Computed values

B₂AlAs₃ (P3m1, No. 156)
functional: DFT-LDA
calculated band gap: 0.00 eV

Y2O2Te (I4/mmm), +2% biaxial strain in the (001) plane
functional: GGA-PBEsol
strain normal to the (001) plane: -1.330 %

PbCu₂GeSe₄ (I4̄, No. 82)
functional: PET-OMAD-S (machine-learned potential)
formation energy: -0.19 eV/atom

Co3Cd4 (C2/m)
functional: GGA-PBE
density: 8.691 g/cm³
mean distance to the nearest neighbour: 2.565 Å
lattice constant a: 9.889 Å
lattice constant b: 4.240 Å
lattice constant c: 6.416 Å
β of the conventional cell: 117.1 °

Bi₄Mn₂CaBa (P4mm, No. 99), ε_biax = +1% in the (100) plane
functional: GGA-PBE
remark: not the ground state
spin polarisation near the Fermi level: -16.55 %
largest spin moment on one atom: 3.851 μB

Ti₄HfN₅ (Immm, No. 71)
functional: PBE+SOC
density of states within about 0.2 eV of the Fermi level: 0.418 states/eV per atom

La₂Si₂O₇ (Fd3̄m, No. 227), -1.6% uniaxial strain parallel to [001]
functional: GGA-PBE
density: 5.837 g/cm³
mean distance to the nearest neighbour: 1.970 Å
shortest distance from La to its first shell of neighbours: 2.176 Å
longest distance from La to its first shell of neighbours: 2.176 Å
mean transverse strain: 0.515 %
measured: unstrained La2Si2O7 (monoclinic, P21/c): density = 4.85 g/cm³

Mo₃WTe₈ (P6̄m2, No. 187), -2% uniaxial strain parallel to [112̄0]
functional: HSE06@PBE
calculated smallest direct gap: 1.432 eV